DFT results

Task: estimate the PBEsol ΔSCF on r2SCAN+rVV10 geometries result for a C atom (in C2H6GaO; bonded to 3 H and C) of the adsorbed product of the step O-GaEt2* + H2O → O-GaEt(OH)* + C2H6 (earlier: GaEt3 binds at O-H and loses Et as C2H6) on OH-terminated α-cristobalite SiO2(101) bearing 4.9 single Si–OH groups per square nanometer (coverage 0.61 × 10¹⁴ cm⁻²) (remark: not checked against measurements; the product may have lower forms).
Answer: ΔBE(C 1s) vs. C bonded to 3 H and C in GaEt3(g) -0.11 eV

Q: What does PBEsol ΔSCF on r2SCAN geometries give for the B-C pair (B_Si–C_i) in Si (elemental silicon) (charge +1, atom: C with 1 B at 1.42 Å and 3 Si at 2.04 to 2.05 Å, part of the defect) (remark: such values missed their lab check; one k-point can split like atoms by about 0.3 eV)?
A: The ΔEB(C 1s) relative to C_Si (q = 0) is 0.16 eV.

Q: What does PBEsol ΔSCF on r2SCAN+rVV10 geometries give for a C atom (bonded to 2 N, and to Hf of the surface) of intact adsorbed 1,3-dimethylimidazol-2-ylidene on hydroxylated monoclinic HfO2 (-111) facet with 2.3 terminal OH and 2.3 μ-OH groups per nm² (coverage 0.76 × 10¹⁴ cm⁻²) (remark: not checked against measurements)?
A: The core-level C 1s binding-energy shift (relative to C bonded to 2 N in gaseous IMe) is 0.85 eV.

Task: estimate the RPBE ΔSCF on r2SCAN+rVV10 geometries result for a C atom (bonded to 2 H, O and C) of intact adsorbed BuOH on TiN(100) (clean surface) (coverage 0.86 × 10¹⁴ cm⁻²) (remark: not checked against measurements; the hole is probably overscreened in this small cell).
Answer: core-level C 1s binding-energy shift (relative to C bonded to 2 H, O and C in gaseous BuOH, after adding the adsorbate-free surface's work function) -1.58 eV

Task: estimate the r2SCAN ΔSCF result for the C-O pair (CB–ON) in c-boron nitride (charge 0, atom: C with 3 N at 1.46 to 1.47 Å, part of the defect) (remark: such values missed their lab check).
Answer: ΔEB(C 1s) relative to C_N (q = -1) 3.78 eV, initial-state C 1s binding-energy shift with respect to the C_N defect with charge -1 4.42 eV and final-state contribution to the C 1s core-level shift relative to C on the N site in charge state -1 -0.64 eV

Task: estimate the PBEsol ΔSCF on r2SCAN+rVV10 geometries result for a C atom (bonded to O and Co, and to 2 Ru and Al of the surface; one of 2 alike) of intact adsorbed CoCp(CO)2 on RuAl(110) (clean surface) (coverage 1.00 × 10¹⁴ cm⁻²) (remark: not checked against measurements).
Answer: C 1s core-level shift relative to C bonded to O and Co in gas-phase CoCp(CO)2, after adding the work function of the adsorbate-free surface -2.50 eV

Q: What does PBEsol ΔSCF on HSE06 geometries give for a C atom (bonded to 4 Si at 1.89 to 1.94 Å; 1.9 Å from the defect's centre; 1.3 Å into the 4H-SiC from the interface at the Si face (0001) of 4H-SiC) at a Si dangling bond (backed by three C) (charge 0; spin moment 1 μB; 0.8 Å into the 4H-SiC from the interface at the Si face (0001) of 4H-SiC) in a stack of SiO2/4H-SiC stack with (0001) and (000-1) interfaces (model 2) (remark: atoms' shifts narrowly missed their lab check; one small model of the interface; the mean of any spin-split line)?
A: The C 1s core-level shift relative to the mean binding energy inside defect-free 4H-SiC is 0.26 eV.

Task: estimate the RPBE ΔSCF on r2SCAN+rVV10 geometries result for a C atom (bonded to N and 2 C; 3.2 Å above the adsorbate-free surface's top heavy atom) of intact adsorbed benzotriazole on NiAl(110) (clean surface) (coverage 1.08 × 10¹⁴ cm⁻²) (remark: not checked against measurements).
Answer: core-level C 1s binding-energy shift (relative to C bonded to N and 2 C in gaseous benzotriazole, 1.38, 1.40 and 1.41 Å from its heavy neighbours, after adding the adsorbate-free surface's work function) -0.54 eV

Q: What does HSE06 ΔSCF on r2SCAN geometries give for the Si-C pair (Si_C–C_i) in 4H-carborundum (#186) (4H polytype, charge 0, on the C site with 4 Si at 1.89 Å, atom: C with 4 Si at 1.90 to 1.92 Å, 3.3 Å from the defect) (remark: such values missed their lab check)?
A: The ΔEB(C 1s) relative to the same site in the perfect lattice is 0.27 eV and the C 1s core-level binding energy shift relative to the average over C sites in the perfect crystal is 0.30 eV.

Q: What does HSE06 ΔSCF on r2SCAN+rVV10 geometries give for a C atom (in a molecule with no bond to the surface; bonded to 3 H and C; one of 2 alike) of intact adsorbed Ru(EtCp)2 on amorphous InGaZnO4 surface with OH at an areal density of 6.9 nm⁻² (coverage 0.86 × 10¹⁴ cm⁻²) (remark: not checked against measurements; one small patch, and a learned potential made the glass; the surface is metastable, as it has a lower form)?
A: The core-level C 1s binding-energy shift (relative to C bonded to 3 H and C in gaseous Ru(EtCp)2) is -0.68 eV.

Task: estimate the r2SCAN ΔSCF on r2SCAN+rVV10 geometries result for a C atom (in a molecule with no bond to the surface; bonded to 3 H and C) of intact adsorbed acetic acid on surface-hydroxylated (0001) α-Al2O3 (areal density of bridging OH = 15.3 nm⁻²) (coverage 0.73 × 10¹⁴ cm⁻²) (remark: not checked against measurements).
Answer: ΔEB(C 1s) relative to C coordinated by 3 H and one C in AcOH gas -1.17 eV, C 1s chemical shift in the initial-state approximation, referenced to carbon bonded to 3 H and one C in the free AcOH molecule -0.40 eV and ΔBE_final-state(C 1s) vs. C bonded to 3 H and C in AcOH(g) -0.77 eV

Q: What does r2SCAN ΔSCF on r2SCAN+rVV10 geometries give for a C atom (bonded to 3 H and N; one of 8 alike) of intact adsorbed Ti(NMe2)4 on adsorbate-free Mo(110) (coverage 0.89 × 10¹⁴ cm⁻²) (remark: not checked against measurements; the hole is probably overscreened in this small cell; a charge-transfer final state, so the main line may lie higher)?
A: The C 1s binding energy shift with respect to C bound to 3 H and one N in gas-phase TDMAT (work function of the adsorbate-free surface added) is 0.04 eV and the final-state (screening) part of the C 1s shift (relative to C bonded to 3 H and N in gaseous Ti(NMe2)4, after adding the adsorbate-free surface's work function) is -1.60 eV.

Q: What does PBEsol ΔSCF on r2SCAN+rVV10 geometries give for a C atom (in C5H13AlO; bonded to 3 H and C; one of 2 alike) of reacted AlMe2(OiPr) (inserted into a surface Ge-Si bond) on Si0.5Ge0.5(100)-(2×1) slab whose dimer atoms each carry one H (coverage 0.82 × 10¹⁴ cm⁻²) (remark: not checked against measurements; one random arrangement of the alloy; other products may be lower)?
A: The C 1s ΔBE relative to C bound to 3 H and C in gas-phase DMAI is -0.46 eV.

Q: What does r2SCAN ΔSCF give for C replacing Al (CAl) in AlN (aluminium nitride) (charge -1, atom: C with 3 N at 1.58 to 1.59 Å and 2 Al at 2.21 to 2.23 Å, part of the defect) (remark: such values missed their lab check)?
A: The ΔEB(C 1s) relative to C_N (q = -1) is 5.50 eV, the initial-state C 1s binding-energy shift with respect to the C_N defect with charge -1 is 5.35 eV and the final-state contribution to the C 1s core-level shift relative to C on the N site in charge state -1 is 0.15 eV.

Task: estimate the RPBE ΔSCF on r2SCAN+rVV10 geometries result for a C atom (in C4H10Ga; bonded to 3 H and C; one of 2 alike) of reacted GaEt3 (split into C4H10Ga (on Co and Si) and C2H5 (on Si)) on bare CoSi2(111), ending in a Si-Co-Si trilayer (coverage 0.91 per nm²) (remark: not checked against measurements; other products may be lower).
Answer: C 1s core-electron binding energy shift (ΔCEBE) from C bonded to 3 H and C in an isolated GaEt3 molecule, with the adsorbate-free slab's work function added -1.15 eV

Q: What does PBEsol ΔSCF on r2SCAN+rVV10 geometries give for a C atom (in C3H12HfN3; bonded to 3 H and C) of the adsorbed product of the step N-Hf(NH2)(NEtMe)2* + NH3 → N-Hf(NH2)2(NEtMe)* + HNEtMe (earlier: Hf(NEtMe)4 binds at N-H and loses NEtMe as HNEtMe, then NH3 replaces the grafted group's NEtMe with NH2, releasing HNEtMe) on β-Si3N4 (0001) with surface densities of 6.0 nm⁻² for NH2 and 6.0 nm⁻² for NH (coverage 0.67 × 10¹⁴ cm⁻²) (remark: not checked against measurements; the product may have lower forms)?
A: The C 1s core-level shift (CLS) relative to the C atom with 3 H and one C as nearest neighbors in the free Hf(NEtMe)4 molecule is -1.61 eV.